* Mg1 Pb1 S1 Se1(11-20) surface (P-6m2), thickness t = 6.0 Å: HSE06 hybrid DFT conduction band minimum below the vacuum level 4.1 eV